DFT results

[DFT-r2SCAN] Re (space group P63/mmc), dissolved Co (remark: this method missed its lab check on differences between solutes): Q_vac (equilibrium, from the most stable site) = 4.94 eV
[optB86b-vdW on r²SCAN geometries] tungsten (space group Pm-3n), solute Co atoms (remark: the same calculation in r2SCAN missed its lab check on differences between solutes): Q_vac (equilibrium, from the most stable site) = 6.30 eV
[DFT-r2SCAN] titanium (space group P63/mmc), solute Mo atoms (remark: this method missed its lab check on differences between solutes; this route is in doubt): Q_vac (equilibrium, from the most stable site) = 2.58 eV
[PBEsol on r²SCAN geometries] iridium (space group Fm-3m), solute Ru atoms (remark: the same calculation in r2SCAN missed its lab check on differences between solutes): Q_vac (equilibrium, from the most stable site) = 4.81 eV